## beta-SiC, Fe dopant on a C site, 1 × 10²⁰ defects per cm³ in the +3 charge state, 3 unpaired spins each, iron displaced to an interstitial-like position next to its vacated site, excluding scattering by free carriers
r²SCAN + T-matrix and Boltzmann transport results
remark: this method missed its lab check on dopants that give free carriers; the defect's scattering is probably a little low; leaves out scattering by the defect's spin or reorientation
average inverse relaxation time for phonon-defect scattering at 2 THz (force-constant change ΔK only): 0.46 ns⁻¹
average inverse relaxation time for phonon-defect scattering at 3 THz (force-constant change ΔK only): 3.2 ns⁻¹
average inverse relaxation time for phonon-defect scattering at 4 THz (force-constant change ΔK only): 19 ns⁻¹
average inverse relaxation time for phonon-defect scattering at 6 THz (force-constant change ΔK only): 150 ns⁻¹
average inverse relaxation time for phonon-defect scattering at 8 THz (force-constant change ΔK only): 180 ns⁻¹
average inverse relaxation time for phonon-defect scattering at 12 THz (force-constant change ΔK only): 160 ns⁻¹

## zinc blende AlP, Ru dopant on an Al site, N_defect = 1e20 cm^-3, charge state +1, free-carrier scattering omitted
HSE06 (partly with r²SCAN force constants) + T-matrix and Boltzmann transport results
remark: the same calculation in r2SCAN missed its lab check on dopants that give free carriers; the defect's scattering is probably a little low
average inverse relaxation time for phonon-defect scattering at 1 THz (force-constant change ΔK only): 0.0044 ns⁻¹
average inverse relaxation time for phonon-defect scattering at 1.5 THz (force-constant change ΔK only): 0.031 ns⁻¹
average inverse relaxation time for phonon-defect scattering at 2 THz (force-constant change ΔK only): 0.19 ns⁻¹
average inverse relaxation time for phonon-defect scattering at 3 THz (force-constant change ΔK only): 4.0 ns⁻¹
average inverse relaxation time for phonon-defect scattering at 4 THz (force-constant change ΔK only): 17 ns⁻¹
average inverse relaxation time for phonon-defect scattering at 6 THz (force-constant change ΔK only): 25 ns⁻¹